Calculated properties

With DFT (r2SCAN), we obtain for NiAl (Pm3̄m) ([111] compression with full transverse and shear relaxation) (remark: past the first instability in r2SCAN) a strain energy (at 24% compressive strain) of 1589.9 meV/atom, a strain energy (at 26% compressive strain) of 2006.1 meV/atom, a strain energy (at 28% compressive strain) of 2502.4 meV/atom and a strain energy (at 30% compressive strain) of 3094.2 meV/atom.
Calculations on ZnO (P6₃mc) (wurtzite, (112̄0)[0001] shear, all other stress components relaxed) with DFT (r2SCAN) (remark: past the first instability in r2SCAN) yield a strain energy (at 28% shear strain) of 108.7 meV/atom, a strain energy (at 29.4% shear strain) of 118.8 meV/atom, a strain energy (at 31.5% shear strain) of 133.3 meV/atom and a strain energy (at 35% shear strain) of 137.7 meV/atom.
With DFT (r2SCAN), we obtain for an ordered alloy with silicon at a site fraction x = 1/8 on the nitrogen sublattice of GaN (P6₃mc) (B4 parent lattice, cell formula Ga₈N₇Si, cell symmetry P3m1, total charge 0, tensile axis [0001], uniaxial stress conditions) a strain energy (at 1% tensile strain) of 1.1 meV/atom, a strain energy (at 2.5% tensile strain) of 7.0 meV/atom, a strain energy (at 5% tensile strain) of 27.6 meV/atom, a strain energy (at 7.5% tensile strain) of 59.8 meV/atom, a strain energy (at 8.8% tensile strain) of 79.1 meV/atom and a strain energy (at 9.6% tensile strain) of 92.6 meV/atom.
With DFT (r2SCAN), we obtain for an ordered alloy with Si on 1 of 8 Ge sites in Ge (Fd-3m) (neutral Ge7Si cell of symmetry P-43m, in shear on (111) along [11-2], other stresses relaxed) a strain energy (at 1.4% shear strain) of 0.7 meV/atom, a strain energy (at 3.5% shear strain) of 4.2 meV/atom, a strain energy (at 7% shear strain) of 16.0 meV/atom, a strain energy (at 10.5% shear strain) of 34.5 meV/atom, a strain energy (at 14% shear strain) of 58.2 meV/atom and a strain energy (at 17.5% shear strain) of 85.8 meV/atom.
With DFT (r2SCAN), we obtain for an ordered alloy with carbon at a site fraction x = 1/32 on the silicon sublattice of Si (Fd3̄m) (electrically neutral I4̄3m cell of Si₃₁C, tensile test along [111], fully relaxed apart from the imposed strain) a strain energy (at 1% tensile strain) of 1.2 meV/atom, a strain energy (at 2.5% tensile strain) of 7.5 meV/atom, a strain energy (at 5% tensile strain) of 28.9 meV/atom, a strain energy (at 7.5% tensile strain) of 62.9 meV/atom, a strain energy (at 10% tensile strain) of 107.4 meV/atom and a strain energy (at 12.5% tensile strain) of 160.4 meV/atom.
Calculations on an ordered alloy with silicon at a site fraction x = 1/8 on the aluminum sublattice of AlN (P6₃mc) (WZ structure, P3m1 Al₇SiN₈ cell, charge state q = 0, (101̄0)[1̄21̄0] shear loading, other σ_ij = 0) with DFT (r2SCAN) yield a strain energy (at 21% shear strain) of 145.1 meV/atom, a strain energy (at 24.5% shear strain) of 188.0 meV/atom and a strain energy (at 28% shear strain) of 231.3 meV/atom.
With DFT (r2SCAN), we obtain for Mo (Im3̄m) (under [211] uniaxial tensile stress) a strain energy (at 15% tensile strain) of 220.3 meV/atom, a strain energy (at 17.5% tensile strain) of 279.5 meV/atom, a strain energy (at 20% tensile strain) of 340.7 meV/atom, a strain energy (at 21.2% tensile strain) of 371.2 meV/atom and a strain energy (at 22.5% tensile strain) of 399.9 meV/atom.
With DFT (r2SCAN), we obtain for MoSi₂ (I4/mmm) (C11b-type structure, compressive loading in the [100] direction, uniaxial stress state) (remark: past the first instability in r2SCAN) a strain energy (at 17% compressive strain) of 476.2 meV/atom and a strain energy (at 18% compressive strain) of 493.0 meV/atom.
With DFT (r2SCAN), we obtain for SiO₂ (P3₁21) (alpha-quartz form, loaded perpendicular to (112̄0), transverse cell dimensions held constant) a strain energy (at 30% tensile strain) of 490.7 meV/atom, a strain energy (at 30.8% tensile strain) of 516.6 meV/atom, a strain energy (at 31.5% tensile strain) of 541.9 meV/atom, a strain energy (at 32.2% tensile strain) of 564.8 meV/atom, a strain energy (at 33% tensile strain) of 585.3 meV/atom and a strain energy (at 33.8% tensile strain) of 603.6 meV/atom.
Calculations on BaTiO₃ (P4mm) (tetragonal perovskite structure, in shear on (001) along [010], other stresses relaxed) with DFT (r2SCAN) (remark: in r2SCAN the structure is unstable, or nearly so, even before it's strained) yield a strain energy (at 1.4% shear strain) of -1.3 meV/atom, a strain energy (at 1.92% shear strain) of -0.7 meV/atom, a strain energy (at 2.4% shear strain) of 0.0 meV/atom, a strain energy (at 3.5% shear strain) of 2.3 meV/atom, a strain energy (at 7% shear strain) of 16.5 meV/atom and a strain energy (at 10.5% shear strain) of 39.1 meV/atom.
Calculations on Ga₂O₃ (C2/m) (β-Ga2O3 structure, b < c < a, β = 104°, uniaxial compression along [100], all other stress components relaxed) with DFT (r2SCAN) yield a strain energy (at 0.8% compressive strain) of 0.4 meV/atom, a strain energy (at 2% compressive strain) of 2.1 meV/atom, a strain energy (at 4% compressive strain) of 8.2 meV/atom, a strain energy (at 6% compressive strain) of 17.6 meV/atom, a strain energy (at 8% compressive strain) of 29.7 meV/atom and a strain energy (at 8.8% compressive strain) of 34.9 meV/atom.
With DFT (r2SCAN), we obtain for W (Im3̄m) (under [111] uniaxial tensile stress) a strain energy (at 15% tensile strain) of 281.7 meV/atom, a strain energy (at 17.5% tensile strain) of 362.1 meV/atom, a strain energy (at 20% tensile strain) of 448.4 meV/atom, a strain energy (at 22.5% tensile strain) of 539.4 meV/atom, a strain energy (at 25% tensile strain) of 633.0 meV/atom and a strain energy (at 27.5% tensile strain) of 726.3 meV/atom.
Calculations on TiN (Fm3̄m) ((110) biaxial tension, equal in-plane strains, zero out-of-plane normal stress) with DFT (r2SCAN) (remark: run without spin, though a magnetic state lies lower at the highest stress; past the first instability in r2SCAN) yield a strain energy (at 22% biaxial strain) of 1151.2 meV/atom, a strain energy (at 24% biaxial strain) of 1315.0 meV/atom, a strain energy (at 26% biaxial strain) of 1479.1 meV/atom and a strain energy (at 28% biaxial strain) of 1641.6 meV/atom.
With DFT (r2SCAN), we obtain for RuSi (Pm3̄m) (under [110] uniaxial tensile stress) (remark: past the first instability in r2SCAN) a strain energy (at 7.5% tensile strain) of 51.9 meV/atom, a strain energy (at 10% tensile strain) of 90.1 meV/atom, a strain energy (at 12.5% tensile strain) of 135.6 meV/atom, a strain energy (at 15% tensile strain) of 186.3 meV/atom, a strain energy (at 17.5% tensile strain) of 240.6 meV/atom and a strain energy (at 20% tensile strain) of 297.2 meV/atom.
Calculations on LiTaO₃ (R3c) (LiNbO₃-type phase, stretched in the [101̄1] direction under uniaxial stress conditions) with DFT (r2SCAN) yield a strain energy (at 12.5% tensile strain) of 80.6 meV/atom.
Calculations on TiSi₂ (Fddd) (C54 phase with b < a < c, strained uniaxially along the (001) normal, no lateral cell relaxation) with DFT (r2SCAN) (remark: past the first instability in r2SCAN) yield a strain energy (at 12% tensile strain) of 185.4 meV/atom, a strain energy (at 15% tensile strain) of 261.8 meV/atom, a strain energy (at 18% tensile strain) of 341.8 meV/atom, a strain energy (at 21% tensile strain) of 424.0 meV/atom, a strain energy (at 24% tensile strain) of 507.0 meV/atom and a strain energy (at 27% tensile strain) of 588.9 meV/atom.
Calculations on Fe (Im3̄m) (under [111] uniaxial tensile stress) with DFT (PBEsol) (remark: past the first instability in PBEsol) yield a strain energy (at 25% tensile strain) of 322.2 meV/atom, a strain energy (at 27.5% tensile strain) of 371.6 meV/atom, a strain energy (at 30% tensile strain) of 421.1 meV/atom, a strain energy (at 32.5% tensile strain) of 470.1 meV/atom and a strain energy (at 35% tensile strain) of 518.1 meV/atom.
With DFT (r2SCAN), we obtain for an ordered alloy with tin at a site fraction x = 1/16 on the carbon sublattice of C (Fd3̄m) (electrically neutral F4̄3m cell of C₁₅Sn, tensile test along [111], fully relaxed apart from the imposed strain) a strain energy (at 6.2% tensile strain) of 30.9 meV/atom and a strain energy (at 7.5% tensile strain) of 38.2 meV/atom.
With DFT (r2SCAN), we obtain for Nb (Im3̄m) (under [110] uniaxial tensile stress) (remark: the structure may change to another form before the highest stress; past the first instability in r2SCAN) a strain energy (at 45% tensile strain) of 849.6 meV/atom.
With DFT (r2SCAN), we obtain for an ordered alloy with aluminum at a site fraction x = 1/4 on the gallium sublattice of GaAs (F4̄3m) (Ga₃AlAs₄ (P4̄3m), uncharged cell, pure shear stress on (111) along [112̄], other stresses zero) a strain energy (at 21% shear strain) of 96.0 meV/atom, a strain energy (at 24.5% shear strain) of 125.2 meV/atom, a strain energy (at 28% shear strain) of 156.3 meV/atom, a strain energy (at 31.5% shear strain) of 188.8 meV/atom, a strain energy (at 35% shear strain) of 222.2 meV/atom and a strain energy (at 38.5% shear strain) of 255.5 meV/atom.
With DFT (r2SCAN), we obtain for Al (Fm3̄m) (under [100] uniaxial tensile stress) (remark: past the first instability in r2SCAN) a strain energy (at 20% tensile strain) of 146.2 meV/atom, a strain energy (at 22.5% tensile strain) of 177.5 meV/atom, a strain energy (at 25% tensile strain) of 210.5 meV/atom, a strain energy (at 27.5% tensile strain) of 244.7 meV/atom, a strain energy (at 30% tensile strain) of 279.4 meV/atom and a strain energy (at 32.5% tensile strain) of 314.2 meV/atom.
With DFT (r2SCAN), we obtain for Al₃Sc (Pm3̄m) (L12 structure, in shear on (111) along [11-2], other stresses relaxed) a strain energy (at 21% shear strain) of 117.5 meV/atom, a strain energy (at 22.8% shear strain) of 130.8 meV/atom and a strain energy (at 24.5% shear strain) of 143.7 meV/atom.
With DFT (r2SCAN), we obtain for Ta (Im-3m) (in shear on (112) along [11-1], other stresses relaxed) a strain energy (at 28% shear strain) of 209.5 meV/atom, a strain energy (at 31.5% shear strain) of 261.6 meV/atom, a strain energy (at 35% shear strain) of 316.9 meV/atom, a strain energy (at 38.5% shear strain) of 374.6 meV/atom, a strain energy (at 42% shear strain) of 433.1 meV/atom and a strain energy (at 45.5% shear strain) of 490.8 meV/atom.
Calculations on SiC (P6₃mc) (4H, uniaxial compressive stress along [21̄1̄0]) with DFT (r2SCAN) yield a strain energy (at 12% compressive strain) of 294.9 meV/atom, a strain energy (at 14% compressive strain) of 418.2 meV/atom and a strain energy (at 16% compressive strain) of 569.1 meV/atom.
Calculations on Ir (Fm-3m) (in shear on (001) along [100], other stresses relaxed) with DFT (r2SCAN) yield a strain energy (at 1.4% shear strain) of 2.4 meV/atom, a strain energy (at 3.5% shear strain) of 14.9 meV/atom, a strain energy (at 7% shear strain) of 58.0 meV/atom and a strain energy (at 10.5% shear strain) of 124.1 meV/atom.
Calculations on LiNbO₃ (R3c) (LiNbO₃-type phase, stretched in the [21̄1̄3] direction under uniaxial stress conditions) with DFT (r2SCAN) yield a strain energy (at 1% tensile strain) of 0.6 meV/atom, a strain energy (at 2.5% tensile strain) of 3.5 meV/atom, a strain energy (at 5% tensile strain) of 13.2 meV/atom, a strain energy (at 7.5% tensile strain) of 27.3 meV/atom, a strain energy (at 8.8% tensile strain) of 35.2 meV/atom and a strain energy (at 10% tensile strain) of 43.3 meV/atom.
Calculations on HfO₂ (P2₁/c) (tensile loading ∥ [101], lateral and shear stresses relaxed, baddeleyite structure, a < b < c, monoclinic angle β = 100°) with DFT (r2SCAN) yield a strain energy (at 6.2% tensile strain) of 27.2 meV/atom and a strain energy (at 7.5% tensile strain) of 34.5 meV/atom.
Calculations on Al₂O₃ (R3̄c) (corundum-type, uniaxial strain ⊥ (101̄0), laterally clamped) with DFT (r2SCAN) yield a strain energy (at 15% tensile strain) of 206.2 meV/atom and a strain energy (at 18% tensile strain) of 262.8 meV/atom.
With DFT (r2SCAN), we obtain for AuAl₂ (Fm3̄m) (CaF2-type, under uniaxial tensile stress along [110]) a strain energy (at 15% tensile strain) of 157.6 meV/atom, a strain energy (at 17.5% tensile strain) of 200.0 meV/atom, a strain energy (at 20% tensile strain) of 242.1 meV/atom, a strain energy (at 22.5% tensile strain) of 283.5 meV/atom and a strain energy (at 25% tensile strain) of 324.1 meV/atom.
Calculations on Ti (P63/mmc) (in tension along [10-10], other stresses relaxed) with DFT (r2SCAN) (remark: in r2SCAN the structure is unstable, or nearly so, even before it's strained; run without spin, though a magnetic state lies lower at the highest stress) yield a strain energy (at 1% tensile strain) of 0.8 meV/atom, a strain energy (at 2.5% tensile strain) of 4.5 meV/atom, a strain energy (at 5% tensile strain) of 16.8 meV/atom, a strain energy (at 7.5% tensile strain) of 35.4 meV/atom, a strain energy (at 10% tensile strain) of 58.6 meV/atom and a strain energy (at 12.5% tensile strain) of 84.2 meV/atom.
With DFT (r2SCAN), we obtain for ZrN (Fm3̄m) (under (001)[110] shear, all other stress components relaxed) a strain energy (at 21% shear strain) of 216.9 meV/atom, a strain energy (at 24.5% shear strain) of 290.6 meV/atom, a strain energy (at 28% shear strain) of 369.3 meV/atom, a strain energy (at 31.5% shear strain) of 448.5 meV/atom and a strain energy (at 35% shear strain) of 523.6 meV/atom.
Calculations on NiSi (Pnma) (MnP prototype, b < a < c setting, [010] tensile loading, other stresses relaxed to zero) with DFT (r2SCAN) yield a strain energy (at 1% tensile strain) of 0.4 meV/atom, a strain energy (at 2.5% tensile strain) of 2.5 meV/atom, a strain energy (at 5% tensile strain) of 10.4 meV/atom, a strain energy (at 7.5% tensile strain) of 24.4 meV/atom, a strain energy (at 8.8% tensile strain) of 33.8 meV/atom and a strain energy (at 10% tensile strain) of 44.0 meV/atom.